{"formula": "hafnium disulphide (HfS₂)", "sg": "No. 166", "case": "2D slab, 4-layer", "xc": "HSE06+D3", "electron affinity χ [eV]": 5.03}
{"formula": "AuCuLaGe₂", "sg": "No. 119", "case": "(100)-oriented surface, 6.4 Å thick film", "xc": "hybrid DFT (HSE06)", "N(E) within ~0.2 eV of EF [states/eV per atom]": 0.413}
{"formula": "Heusler Co₂MnGe", "case": "Ga at the Mn position (Ga_{Mn}), sublattice concentration 1/8", "xc": "DFT (PBEsol)", "remark": "doubtful: the average over energy may be far from the value at the Fermi level itself, and can even change the other way", "spin polarisation in the vicinity of the Fermi level [%]": 55.99}
{"formula": "In₂ZnLaMg", "sg": "No. 119", "case": "(100)-oriented surface, 9.0 Å thick film", "xc": "MS0", "calculated band gap [eV]": 0.00}
{"formula": "scandium orthoaluminate perovskite", "case": "Ta at the Al position (Ta_{Al}), sublattice concentration 1/8", "xc": "DFT (PBEsol)", "substitution energy E_sub [eV]": 4.14}
{"formula": "RhLi₃H₄", "sg": "No. 63", "case": "neutral H monovacancy (V_{H}) (site 2 of 2), supercell size: 48 atoms, reference: pure elements", "xc": "DFT (r2SCAN)", "E_form [eV]": 1.49}
{"formula": "TaZr₂S₆", "case": "neutral S monovacancy (V_{S}) (next to 2 Ta and 1 Zr) in a sheet, 27-atom supercell", "xc": "rev-vdW-DF2", "work function φ [eV]": 5.39}
{"formula": "YLaAsSb", "sg": "No. 160", "case": "(112̄0)-oriented surface, 4.3 Å thick film", "xc": "r2SCAN+SOC", "remark": "doubtful: it includes the strain energy of another functional's geometry", "surface formation energy [J/m²]": 0.93}
{"formula": "Ga₅CuTe₈", "sg": "No. 111", "case": "neutral Cu-on-Ga antisite defect (Cu_{Ga}) (site 1 of 2), 28-atom supercell", "xc": "DFT (r2SCAN)", "average outward movement of the atoms coordinating the defect site [Å]": -0.070, "largest displacement magnitude among host-lattice atoms [Å]": 0.082}
{"formula": "AgPd₃Te", "sg": "No. 11", "case": "(010)-oriented surface, 4.7 Å thick film", "xc": "HISS", "calculated band gap [eV]": 0.00}
{"formula": "NbMo2ReTe8", "sg": "Pmm2", "case": "Se substituting for Te (site 4 of 4), 1 in 32", "xc": "optB88-vdW", "remark": "doubtful: it includes the strain energy of another functional's geometry", "substitution energy E_sub [eV]": -0.60}
{"formula": "Cu₅Se₂O", "sg": "No. 11", "case": "I at the Se position (I_{Se}), sublattice concentration 1/8", "xc": "DFT (r2SCAN)", "N(E) within ~0.4 eV of EF [states/eV per atom]": 0.330}